When MoTiS2Se2 (space group P-6m2) is calculated with rev-vdW-DF2, the density is 5.157 g/cm³, the mean distance to the nearest neighbour is 2.489 Å, the lattice constant a is 3.317 Å, the lattice constant c is 12.37 Å and the mean distance from the Ti site to its 6 nearest neighbours is 2.437 Å.

When Mg3IrO6 (magnesium iridium oxide) (space group R-3) is calculated with revTPSS, the calculated band gap is 0.00 eV.

When Fe2Mn2Pd3 (space group R3m) is calculated with PBEsol+DMFT (remark: not the ground state), the calculated band gap is 0.00 eV.

We ran BEEF-vdW on ε-Au3In and found that its formation energy is -0.10 eV/atom.

When LiAg2 (space group Fd-3m) is calculated with SevenNet-0 (machine-learned potential), the shear modulus (Hill average) is 17.93 GPa, the Young's modulus (Hill average) is 48.81 GPa, the elastic constant C11 is 74.00 GPa, the elastic constant C12 is 50.90 GPa, the elastic constant C44 is 24.07 GPa and the Poisson's ratio (Hill average) is 0.361.

We ran PBEsol+DMFT on MnCoPt2Ni2 (space group P2/m) and found that its largest lasting moment of a d shell in the paramagnet is 3.597 μB and its largest instantaneous moment of a d shell is 3.750 μB.

When Sr2Mg2ZnGa3Si4 (space group Cm) is calculated with r²SCAN, the density of states within about 0.4 eV of the Fermi level is 0.212 states/eV per atom.

When NpH3 (neptunium hydride) (space group P-3m1) ((0001) in-plane biaxial strain of +1.2%) is calculated with HSE06, the net magnetic moment is 0.00 μB/atom.